Simulation summary

When Ir3Co [C2/m] is calculated with PBEsol, the a-axis length is 4.638 Å, the lattice constant b is 2.677 Å and the lattice constant c is 8.694 Å.